Simulation summary

formula; space group; functional; result
Th3Pd4; R-3; r2SCAN+rVV10; "plasma frequency maximized over polarization directions 3.10 eV; ħω_p,max − ħω_p,min 0.77 eV"
Ba₂O(CN₂); R-3m; HSE06+D3; magnetization M 0.00 μB per atom
SrGa₄; I4/mmm; phonons alone in PBEsol, at 300 K; electronic mean free path ℓ at T = 300 K 12.8 nm
Sc2ReC2; C2/m; r2SCAN+rVV10; "spin polarization of the current (negative for minority spin) 0.0 %; root mean square Fermi velocity 2.86 10⁵ m/s; smallest principal plasma frequency 2.20 eV; electron mean free path–resistivity product λρ_0 25.4 10⁻¹⁶ Ω m²; ρλ along the best axis 22.4 10⁻¹⁶ Ω m²; resistivity times electron mean free path along the axis where the product is largest 30.7 10⁻¹⁶ Ω m²"
ThPt₂; P6/mmm; DFT (PBE); mean atomic volume 22.1 Å^3/atom
RbSn₂IBr₄; I4/mcm; r2SCAN+rVV10; electron effective mass 0.27 m0
PbTaS₂; P-6m2; rev-vdW-DF2; mean atomic volume 21.8 Å^3/atom
Ba₂Cd₃P; P-3m1; DFT (r2SCAN); mean atomic volume 34.2 Å^3/atom